First-principles data

According to r2SCAN, CoIr3Ga2Al2 (No. 224) has a mean surface energy of the equilibrium shape of 1.69 J/m², a flatness of the equilibrium shape of 1, an elongation of the equilibrium shape of 1, a sphericity of the equilibrium shape of 0.91 and a formation energy of a 5 nm particle of -0.455 eV per atom. At the r²SCAN with independent particles and HSE06's gap level, SrZnO2 (Pnma) (gap: HSE06, wavelength: 589, thickness: 500) shows a spread of the onset of absorption between polarisations of 0.24 eV, an absorption coefficient at 589 nm of 0.00 per μm, a limiting solar efficiency of a film 500 nm thick of 0.1 %, an electronic permittivity by independent particles of 3.60 and a Abbe number of 30.3.